DFT results

a Si dangling bond (backed by two Si and one O) near the interface of HfSiO4 on Si(001), 0.6 Å into the Si from interface 2, the lower (001) face of Si against HfSiO4, total charge 0, reaction: Si-H + HF → Si-F + H2 by r2SCAN meta-GGA (remark: one path at one site in one model; an end point may not be fully relaxed; not checked against measurements) -> initial-state energy E_IS referenced to the isolated neutral passivated dangling bond and HF(g) -0.30 eV, E_FS relative to isolated neutral passivated site + HF(g) -1.09 eV, reaction energy referenced to isolated reactants, with the products fully separated -1.26 eV
Ge dangling bond, two Ge and one Si backbonds, near the SiO₂/Si₀.₂₅Ge₀.₇₅(001) interface with relaxed Si₀.₂₅Ge₀.₇₅, 0.5 Å into the Si0.25Ge0.75 from interface 2, total charge 0, reaction: Ge-H + HF → Ge-F + H2 by RPBE (remark: one path at one site in one model; not checked against measurements) -> initial-state energy E_IS referenced to the isolated neutral passivated dangling bond and HF(g) 0.26 eV, transition-state energy relative to the isolated neutral passivated site and gas-phase HF 1.74 eV, reaction energy referenced to isolated reactants, with the products fully separated -0.17 eV